{"compound": "BaGd2Se4", "space_group": "#62", "method": "r2SCAN+rVV10", "mean Bader basin volume (Ba) [Å³]": 26.9, "mean Bader basin volume (Gd) [Å³]": 17.6, "mean Bader basin volume (Se) [Å³]": 35.6}
{"compound": "KInI2", "space_group": "#123", "method": "r2SCAN+rVV10", "mean Bader basin volume (K) [Å³]": 22.5, "mean Bader basin volume (In) [Å³]": 32.9, "mean Bader basin volume (I) [Å³]": 55.9}